First-principles data

ferroelectric Pca2_1 Hf0.5Zr0.5O2(001) film sandwiched between Ta(110) electrodes under short-circuit conditions, 8 cation planes thick, ordered alloy, bcc Ta strained to fit the film, abrupt single-domain model, polarization counted from cubic fluorite, polarized from bottom to top, with one O moved from the film's outermost layer into the electrode at the bottom interface, one per 79 Å², neutral cell; PBEsol with a finer k-mesh on r2SCAN+rVV10 geometries (remark: the same calculation in r2SCAN+rVV10 missed its lab check); energy to transfer that O atom into the electrode 0.83 eV